Computed values

tetragonal Ta$_8$Ir (I4/mmm, #139), (110) surface plane, 6.8 Å film / HSE06 (remark: doubtful: it includes the strain energy of another functional's geometry) / surface energy σ 3.0 J m⁻²